DFT results

SnCs<sub>2</sub>Br<sub>2</sub>Cl<sub>4</sub> (#139), Se replacing Br, 1 of 8 replaced
functional: DD-r2SCANH
remark: doubtful
calculated largest gap near E<sub>F</sub>: 3.487 eV

In<sub>3</sub>Au<sub>2</sub>PtY<sub>3</sub> (#157)
functional: LDA
near-Fermi-level density of states (DOS, window half-width ≈ 0.4 eV): 0.531 states/eV per atom

Sc2PdZn5 (P21/m), neutral Zn vacancy (10-fold site), 32-atom cell, from the pure elements
functional: GGA-PBEsol
E<sub>form</sub>: 0.77 eV

ordered GeS<sub>0.125</sub>Se<sub>0.875</sub> (#6), Br replacing Se (site 3 of 5), 1 of 14 replaced
functional: HSE
calculated largest gap near E<sub>F</sub>: 1.265 eV
calculated energy of the lowest unoccupied state relative to the highest occupied state: 0.000 eV

CoBaNaH<sub>6</sub> (#216)
functional: PBEsol+DMFT
largest local d moment surviving at long times in the paramagnet: 0.019 Bohr magnetons
largest instantaneous d-shell moment m<sub>inst</sub>: 1.187 Bohr magnetons

WCu<sub>2</sub>O<sub>5</sub> (#12), S replacing O (4-fold site), 1 of 20 replaced
functional: HSE12
remark: doubtful
calculated largest gap near E<sub>F</sub>: 3.204 eV

Al<sub>5</sub>As<sub>3</sub>Se<sub>3</sub> (#25)
functional: r²SCAN
V/N: 24.1 Å³/atom

Pd<sub>4</sub>Ru<sub>4</sub>SbAs<sub>3</sub> (#215)
functional: r2SCAN+SOC
near-Fermi-level density of states (DOS, window half-width ≈ 0.4 eV): 0.542 states/eV per atom
ΔH<sub>mix</sub> relative to RuPdSb (F-43m) and RuPdAs (F-43m): 11.45 meV/atom

LaPdAuSn2 (P21/m), (010) surface, 4.6 Å film
functional: HSE
near-Fermi-level density of states (DOS, window half-width ≈ 0.2 eV): 0.608 states/eV per atom

Ni<sub>2</sub>YGeP (#107), Si replacing Ge, 1 of 5 replaced
functional: GGA-PBEsol
substitutional energy: -0.52 eV

HgCdBeTe<sub>3</sub>(010) surface (#8), 10.9 Å thin film
functional: r²SCAN
E<sub>vac</sub> − E<sub>VBM</sub>: 5.36 eV

PtSTe (#12), neutral antisite Pt on the Te sublattice, 36-site supercell
functional: HSE
near-Fermi-level density of states (DOS, window half-width ≈ 0.4 eV): 0.147 states/eV per atom

ordered BaSe<sub>1.5</sub>S<sub>0.5</sub> (#1), neutral Se vacancy defect (site 3 of 3), 36-site supercell
functional: PBE0
calculated largest gap near E<sub>F</sub>: 2.653 eV
calculated energy of the lowest unoccupied state relative to the highest occupied state: 2.653 eV

karelianite (vanadium trioxide), (11-20) face, 4.8 Å thin film
functional: r²SCAN
electron work function: 4.03 eV
lab value: V2O3 (R-3c): work function = 4.9 eV (average for clean surface)

Ga<sub>6</sub>Zr<sub>10</sub>N (#162)
functional: GGA-PBEsol
lowest zone-center optical phonon frequency (negative if imaginary): 52.50 cm-1

NbSmNaKO<sub>5</sub> (#129)
functional: r²SCAN
largest atomic spin magnetic moment: 4.882 Bohr magnetons

Ti2VSi2Ge (Cmmm), neutral Si vacancy, 36-atom cell
functional: r2SCAN+D3(BJ)-ATM+SOC
near-Fermi-level density of states (DOS, window half-width ≈ 0.4 eV): 0.643 states/eV per atom

Pb3S2Br2 (C2/m), (110) surface, 8.0 Å film
functional: HSE
E<sub>vac</sub> − E<sub>VBM</sub>: 6.10 eV

Mo<sub>2</sub>Ba<sub>4</sub>S<sub>5</sub>O<sub>3</sub> (#12)
functional: GGA-PBEsol
B<sub>0</sub>: 83 GPa

RuPuB<sub>4</sub> (#65), Hf replacing Pu, 1 of 4 replaced
functional: GGA-PBEsol
remark: not the ground state
unit cell dimension a: 7.279 angstrom
b lattice parameter: 9.319 angstrom
c: 3.443 angstrom
average distance from the dopant site to its 18 nearest neighbors: 2.741 angstrom
volume change per atom: -1.858 %

Bi2SbTe (R-3m)
functional: GGA-PBEsol
unit cell dimension a: 4.602 angstrom
c: 20.78 angstrom
ρ: 8.723 g cm⁻³
mean nearest-neighbour distance: 3.154 angstrom
separation of the closest pair of atoms: 3.135 angstrom

YSbO<sub>3</sub> (#160)
functional: mBJ
calculated bandgap energy: 4.73 eV

AuYCaGe(110) surface (#216), 5.0 Å thin film
functional: GGA-PBEsol
calculated smallest direct gap: 0.640 eV

Cd<sub>2</sub>Th (#191)
functional: M06-SX
near-Fermi-level density of states (DOS, window half-width ≈ 0.4 eV): 0.548 states/eV per atom